{"compound": "γ′-gallium(II) selenide", "method": "r²SCAN with independent particles and HSE06's gap, where absorption reaches 1 per μm", "optical absorption edge taken at α = 1 μm⁻¹ [eV]": 1.93}
{"compound": "WMo₂O₆", "space_group": "P4₂/mnm, No. 136", "method": "r²SCAN+U with independent particles and r²SCAN+U's gap, where absorption reaches 1 per μm", "remark": "by direct transitions alone, 0.43 eV above the indirect gap", "optical absorption edge taken at α = 1 μm⁻¹ [eV]": 1.95}
{"compound": "GdAu₃O₆", "space_group": "I4₁/a, No. 88", "system": "gap: HSE06, wavelength: 1064, thickness: 500", "method": "r²SCAN with independent particles and HSE06's gap, where absorption reaches 1 per μm", "remark": "0.39 eV above the gap", "optical absorption edge taken at α = 1 μm⁻¹ [eV]": 3.29}
{"compound": "Ca₇(CN₂)₃F₈", "space_group": "C2/m, No. 12", "system": "gap: own, wavelength: 589, thickness: 500", "method": "r²SCAN with independent particles and r²SCANh's gap, where absorption reaches 1 per μm", "remark": "by direct transitions alone, 0.74 eV above the indirect gap", "optical absorption edge taken at α = 1 μm⁻¹ [eV]": 5.66}
{"compound": "DyHS", "space_group": "P4/nmm, No. 129", "method": "r²SCAN+rVV10 with independent particles and HSE06's gap, where absorption reaches 1 per μm", "remark": "1.25 eV above the gap", "optical absorption edge taken at α = 1 μm⁻¹ [eV]": 2.06}
{"compound": "ZrMo₆S₈", "space_group": "P-1, No. 2", "method": "an independent-particle absorption spectrum (r²SCAN, shifted to HSE06's gap)", "remark": "by direct transitions alone, 0.15 eV above the indirect gap", "optical absorption edge taken at α = 1 μm⁻¹ [eV]": 1.02}
{"compound": "BaLaMoTcO₆", "space_group": "Pc, No. 7", "method": "r²SCAN+U with independent particles and r²SCAN+U's gap, where absorption reaches 1 per μm", "remark": "by direct transitions alone, 0.26 eV above the indirect gap", "optical absorption edge taken at α = 1 μm⁻¹ [eV]": 1.92}
{"compound": "Ca₂Hf₅O₁₂", "space_group": "P-1, No. 2", "method": "r²SCAN with independent particles and HSE06's gap, where absorption reaches 1 per μm", "remark": "by direct transitions alone, 0.30 eV above the indirect gap", "optical absorption edge taken at α = 1 μm⁻¹ [eV]": 6.29}